DFT (LDA) run on monoclinic In4Ga4SSe7 (Cm), V_In⁰ (site 2 of 4), 48-atom simulation cell, with respect to the elemental phases (remark: doubtful: it includes the strain energy of another functional's geometry) finished: defect formation energy = 2.30 eV